Calculated properties

PBEsol+DMFT gives tetragonal Co2Ir2Rh intermetallic [P4/m] (m/n superlattice, m = 1, n = 1) a largest lasting moment of a d shell in the paramagnet of 0.637 μB, a largest instantaneous moment of a d shell of 1.623 μB and a mass enhancement of the quasiparticles of 1.650.